Simulation summary

monoclinic Te (No. 12), 4 GPa; DFT (PBEsol); density: 7.769 g/cm³; mean distance to the nearest neighbour: 3.081 Å; shortest distance from Te to another atom: 3.081 Å; vs expt.: Te (metallic, P3121) at ambient pressure: density = 6.25 g/cm³ (293 K)
orthorhombic Mg₃Sn₂O₅ (No. 71); DFT (PBE); density: 4.840 g/cm³; mean distance to the nearest neighbour: 2.100 Å; lattice constant a: 3.103 Å; lattice constant b: 4.218 Å; lattice constant c: 20.47 Å; mean distance from the Sn site to its 6 nearest neighbours: 2.581 Å
cubic perovskite SrNbO₃ (No. 221), ε_biax = -0.75% in the (110) plane; DFT (PBE); density: 5.712 g/cm³; mean distance to the nearest neighbour: 2.188 Å; shortest distance from Sr to its first shell of neighbours: 2.850 Å; longest distance from Sr to its first shell of neighbours: 2.891 Å; strain normal to the (110) plane: 0.675 %
trigonal TiSiC₂ (No. 156), ordered, space group P3m1, 38% unlike pairs; DFT (PBE); density: 3.508 g/cm³; mean distance to the nearest neighbour: 1.937 Å; lattice constant a: 3.217 Å; lattice constant c: 21.12 Å
fluorite ZrO₂; r2SCAN meta-GGA; density: 6.199 g/cm³; mean distance to the nearest neighbour: 2.205 Å; lattice constant a: 5.092 Å; mean distance from the Zr site to its 8 nearest neighbours: 2.205 Å; vs expt.: density = 5.9 g/cm³ (cubic, stabilised with CaO), a = 5.11 Å (cubic)
tetragonal PbTi₂ZrO₆ (No. 121); DFT (PBEsol); density: 7.120 g/cm³; mean distance to the nearest neighbour: 2.073 Å; lattice constant a: 5.377 Å; lattice constant c: 7.908 Å; mean distance from the Ti site to its 6 nearest neighbours: 1.998 Å
orthorhombic CuRuPCl (No. 25); PBE+D3(BJ); density: 5.393 g/cm³; mean distance to the nearest neighbour: 2.320 Å; lattice constant a: 3.478 Å; lattice constant b: 3.916 Å; lattice constant c: 5.224 Å; mean distance from the Ru site to its 8 nearest neighbours: 2.511 Å
orthorhombic MnFe₂Pt₂Pd₇ (No. 25); DFT (PBE); density: 12.13 g/cm³; mean distance to the nearest neighbour: 2.738 Å; lattice constant a: 3.897 Å; lattice constant b: 3.908 Å; lattice constant c: 11.70 Å; mean distance from the Pd site to its 12 nearest neighbours: 2.756 Å
MnSi (F-43m); DFT (PBEsol); density: 3.665 g/cm³; mean distance to the nearest neighbour: 2.303 Å; lattice constant a: 5.319 Å; shortest distance from Mn to another atom: 2.303 Å; vs expt.: MnSi (P213): density = 5.85 g/cm³ (X-ray)
trigonal Sn₃Zn₂CdS₃Se₃ (No. 157); r2SCAN meta-GGA; density: 4.439 g/cm³; mean distance to the nearest neighbour: 2.524 Å; lattice constant a: 7.006 Å; lattice constant c: 8.206 Å; mean distance from the Sn site to its 4 nearest neighbours: 2.907 Å
Ge2Cd2SeTe3 (Pmmm); r2SCAN meta-GGA; density: 6.568 g/cm³; mean distance to the nearest neighbour: 2.931 Å; lattice constant a: 4.193 Å; lattice constant b: 5.973 Å; lattice constant c: 8.397 Å; mean distance from the Ge site to its 6 nearest neighbours: 2.975 Å
Ca3SrNb2O9 (P-3m1); DFT (PBEsol); density: 4.006 g/cm³; mean distance to the nearest neighbour: 2.078 Å; lattice constant a: 5.635 Å; lattice constant c: 8.102 Å; mean distance from the Ca site to its first shell of neighbours: 2.734 Å